Simulation summary

At the RPBE ΔSCF on r2SCAN+rVV10 geometries level, a surface W atom (bonded to 10 W, and to Cl of the adsorbate; level with the adsorbate-free surface's top heavy atom; one of 4 alike) beside reacted BCl3 (split into BCl (on W) and 2 × Cl (on W)) on bare W(110) (coverage 0.88 per nm²) (remark: its lab check passed, but had no case like this; other products may be lower) shows a core-level W 4f7/2 binding energy (from the Fermi level, calibrated to one measured line) of 31.23 eV and a core-level W 4f7/2 binding-energy shift (relative to the substrate's own line) of -0.17 eV.

According to RPBE, oxygen vacancy (V_O) close to the interface between amorphous SiO<sub>2</sub> and amorphous InGaZnO<sub>4</sub> (model 2) (1.8 Å into the amorphous SiO2 from interface 1, total charge 0, reaction: Si-Si + NH3 → Si-NH2 + H-Si) (remark: one path at one site in one model; may include a change elsewhere in the stack; more than one step, with one saddle converged; not checked against measurements) has an energy of the transition state relative to the neutral site alone and NH3 in the gas of 1.16 eV.